Within HSE06@PBE, a sheet of ZrAsBr (two layers, parallel, As over Br) is found to have a calculated smallest direct gap of 1.964 eV.

Within HSE06, a two-dimensional crystal of tungsten(IV) telluride (bilayer, one layer rotated by 180°, Te directly above W) is found to have a calculated smallest direct gap of 1.583 eV.

Within rev-vdW-DF2, a two-dimensional crystal of molybdenum(IV) telluride (two monolayers stacked with a 180° twist, tellurium above tellurium) is found to have a calculated smallest direct gap of 1.099 eV.

Within HSE06, a two-dimensional crystal of dibismuth tritelluride is found to have a calculated smallest direct gap of 1.803 eV.